* Heusler MnRu2Sb, Co_Mn, 1 out of 8: MACE-MPA-0 (machine-learned potential) ΔE_sub 0.97 eV